First-principles data

At the r²SCAN level, Hg on Hf's site in monoclinic HfO2 (P21/c) (net spin 1 μB at charge +1 and 0 μB at charge 0) (remark: such values missed their lab check) shows a Franck–Condon relaxation energy in charge state +1 after a vertical transition from charge state 0 of 0.69 eV, a Huang–Rhys S of the final charge state +1 after a vertical transition at the geometry of charge state 0 of 37, an accepting-mode phonon energy ħΩ for charge state +1, along the +1/0 configuration coordinate of 12 meV, a Franck–Condon relaxation energy in charge state 0 after a vertical transition from charge state +1 of 1.08 eV, a Huang–Rhys S of the final charge state 0 after a vertical transition at the geometry of charge state +1 of 59 and an accepting-mode phonon energy ħΩ for charge state 0, along the +1/0 configuration coordinate of 14 meV.

At the a collision-limit estimate on ωB97M(2)//PBE0-D3(BJ) level, the gas-phase reaction SbMe2F → SbMe2 + F (remark: not checked against measurements) shows a log10 of the upper limit to the high-pressure-limit rate constant (s⁻¹) at 200 °C of -33.7, a log10 of the upper limit to the high-pressure-limit rate constant (s⁻¹) at 300 °C of -24.9 and a log10 of the upper limit to the high-pressure-limit rate constant (s⁻¹) at 400 °C of -18.8.

According to r²SCAN+rVV10, manganese-doped ZrO2, monoclinic P21/c polymorph, 3.12% cation-site substitution, 1.56% of O sites vacant as compensation (0 GPa, Zr31MnO63 quasirandom supercell, single configuration) has a mass density of 5.754 g/cm³ and an effective phonon frequency of the polar modes of 348 cm^-1.

According to PBEsol on HSE06 geometries, P on Si's site in beta-Si3N4 (P63/m) (charge 0, spin 1/2, about C1 symmetry, nucleus: N with 1 P at 1.68 Å and 2 Si at 1.74 to 1.76 Å, 1.68 Å from the atom with the most spin) (remark: this charge is never the stable one) has a ¹⁴N Fermi contact hyperfine constant of 50.2 MHz, a nitrogen-14 anisotropic hyperfine parameter (A∥ − a)/2 of 2.04 MHz, an e²Qq/h (¹⁴N) of -2.68 MHz and a net unpaired spin inside the atomic Voronoi polyhedron of 0.072 electrons.

According to CCSD(T)//ωB97X-D3(BJ), the gas-phase dissociation SH(NEt2) → SH + NEt2 (remark: not checked against measurements) has a bond dissociation energy D_0 of 2.50 eV.

At the LAK with a full core hole on r²SCAN geometries level, an O atom (neighbours Ga at 1.85 Å (which has 4 O), Zn at 2.10 Å (4 O), Zn at 2.14 Å (5 O), In at 2.22 Å (4 O); 2.32 Å from the defect) at an O vacancy (charge 0; the missing O was bonded to 2 In, 1 Ga and 1 Zn; nearest metals In at 2.0 Å, In at 2.1 Å, Ga at 2.4 Å, Zn at 2.4 Å and In at 3.2 Å) in non-crystalline InGaZnO4 (broadening = 1 eV, energy calibrated to expt. ZnO peak) (remark: such values missed their lab check; a learned potential made the glass) shows an onset energy of the oxygen K-edge NEXAFS spectrum at the 0.25 Mb level of 531.86 eV, an intensity-weighted mean energy of the O K-edge absorption (528–548 eV) of 538.28 eV, an energy of the 1st of 3 peaks in the oxygen K-edge X-ray absorption spectrum of 534.7 eV, an O K-edge absorption peak energy (2nd of 3 peaks) of 538.7 eV and an O K-edge absorption peak energy (3rd of 3 peaks) of 542.9 eV.

According to HSE06-D3(BJ)//r²SCAN+rVV10, the reaction SiHCl3(g) → SiCl3* + H* (dissociative adsorption) at the two atoms of the upper terrace's last dimer (bare Si and bare Si) on clean Si(001)-2×1 with rebonded SB steps (4.73 nm² cell) (remark: r2SCAN+rVV10 missed its lab check on barriers; the steps were kept buckled, though a level form with spins is lower in some methods) has an activation energy from the adsorbed state of 0.45 eV, a TS energy vs. separated reactants of -0.17 eV, a reverse activation barrier E_a(rev) of 2.35 eV and an overall energy barrier (largest rise from any state to a later one) of 0.45 eV.

At the r²SCAN-D4//ωB97X-D3(BJ) level, the homogeneous gas reaction in which CrO2Cl2 and Zn(C2H5)2 swap ligands to yield CrO2(C2H5)Cl and Zn(C2H5)Cl (remark: not checked against measurements) shows a ΔH‡(298 K) relative to separated reactants on the singlet surface of 2.2 kJ mol⁻¹.